DFT results

rutile germanium dioxide, H$_\text{O}$ by DD-RSH-CAM (remark: a lower state may be missing; a charge may not be stable; a further charge may be stable; this method missed its lab check) => highest stable charge 1 e, lowest stable charge -1 e
iridium, Sn$_\text{Ir}$ by RPBE (remark: the same calculation in PBEsol missed its lab check) => isotropic principal value of the elastic dipole (positive if it expands the crystal) 11.0 eV
α-cristobalite SiO2(101) with 4.9 single silanols per nm², etch step (*O)3Si(CF3) + HF(g) + H2O(g) → (*O)2SiF(CF3) + *OH + H2O(g) (HF breaking the Si-O back bond, with H2O as the proton's relay), 1.63 nm² cell by r2SCAN+rVV10 (remark: the saddle may be that of another motion) => Si-F distance at the transition state (a bond that the reaction forms) 1.58 Å, O-H distance at the transition state (a bond that the reaction forms, shorter of two) 0.96 Å, O-H distance at the transition state (a bond that the reaction forms, longer of two) 0.96 Å, F-H distance at the transition state (a bond that the reaction breaks) 4.20 Å, O-H distance at the transition state (a bond that the reaction breaks) 2.25 Å, Si-O distance at the transition state (a bond that the reaction breaks) 3.01 Å
gas-phase dissociative electron attachment e⁻ + Si(OH)(OtBu) → Si(OH) + OtBu⁻ by r2SCAN-D4//ωB97X-D3(BJ) (remark: not checked against measurements) => thermochemical threshold energy at 0 K 2.91 eV
H_i in amorphous InGaZnO$_{4}$ generated with a cooling rate of 3 K/ps, average for 3 sites where 1 In and 1 Zn surround the hydroxyl oxygen, Fermi energy at the conduction band edge, chemical potential set by ½H$_{2}$ by HSE (remark: a learned potential made the glass; not checked against measurements) => formation energy (charge +1) -0.82 eV
gaseous IrF3⁻, quartet, anion of: iridium trifluoride by PBE0-D3(BJ)//ωB97X-D3(BJ) (remark: a ground state's spin is unsure) => electronic energy of the doublet relative to the quartet 0.14 eV
Mo in Im-3m, interstitial N by r²SCAN (remark: not checked against measurements) => formation energy relative to that of N's most stable site 0.00 eV
monoclinic (P21/c) HfO2 with Al on 6.25% of the cation sites and compensating vacancies on 1.56% of the O sites, clamped to the polar phase's (111) plane at +2% biaxial strain, in its own lowest orientation, one quasi-random Hf30Al2O63 cell by r2SCAN+rVV10 => mean Bader charge of Al 2.59 e, mean Bader charge of Hf 2.72 e, mean Bader charge of O -1.38 e
tetragonal (P42/nmc) Hf0.5Zr0.5O2 with Gd on 12.5% of the cation sites and compensating vacancies on 3.12% of the O sites, clamped to the polar phase's (111) plane at +2% biaxial strain, in its own lowest orientation, one quasi-random Hf14Zr14Gd4O62 cell by DFT-LDA (remark: the same calculation in r2SCAN+rVV10 missed its lab check; the tetragonal cell is distorted, and is tetragonal only on average; linear only in small fields) => mean static permittivity (at fixed strain) 35.9, static permittivity normal to the film (at fixed strain, with its fourfold axis at about 55° to the film's normal) 27.3, lowest principal static permittivity (at fixed strain) 26.4, middle principal static permittivity (at fixed strain) 35.4, highest principal static permittivity (at fixed strain) 45.8
uncovered Mo(110) vs. NH$_{2}$/NH-terminated amorphous Si$_{3}$N$_{4}$ (4.3 and 4.3 per nm² respectively), initial uptake of Mo(CO)6 after the inhibitor CF3COOH (100 Pa; a full layer wherever it stays), precursor supplied at 10 Pa by transition-state theory on r2SCAN+rVV10 (no better than guessing on published processes) (remark: this method missed its lab check on sticking probabilities; first steps on ideal surfaces, not a film's selectivity; one patch of a glass that a learned potential made; the limits are for a further step that takes 1 s or no time; the slab has a lower form; this approach missed its lab check on selectivity; uptake on Mo(110) is rough; uptake on Si3N4 may be too high) => lower limit of log10 of the uptake rate on Mo(110) over that on Si3N4 (150 °C) -4.1, lower limit of log10 of the uptake rate on Mo(110) over that on Si3N4 (250 °C) -6.3, lower limit of log10 of the uptake rate on Mo(110) over that on Si3N4 (350 °C) -7.7, upper limit of log10 of the uptake rate on Mo(110) over that on Si3N4 (150 °C) 0.3, upper limit of log10 of the uptake rate on Mo(110) over that on Si3N4 (250 °C) -0.5, upper limit of log10 of the uptake rate on Mo(110) over that on Si3N4 (350 °C) -1.0
the aqueous equilibrium [Au(H2O)4]³⁺ + C6H4N3⁻ ⇌ [Au(C6H5N3)(OH)(H2O)2]²⁺ + H2O, ligand, in any protonation state: benzotriazole by ωB97M-V/SMD//B3LYP-D4 with 12 explicit outer waters (remark: this method missed its lab check; the method's mean absolute error on like measurements is 1.8 log units) => log10 of the binding constant at 25 °C 19.7, standard Gibbs energy of reaction at 25 °C -112.7 kJ/mol
the reaction Zn(C2H5)2* → Zn(C2H5)* + C2H5* on Rh(111) by harmonic transition-state theory on optB88-vdW//rev-vdW-DF2 (remark: the same calculation in rev-vdW-DF2 missed its lab check on barriers; it probably has a faster way to split; no saddle, as the path falls straight to the products; a reactant or product has no intact minimum) => log10 of the backward rate constant in s⁻¹ (300 °C, per site at unit coverages) 3.4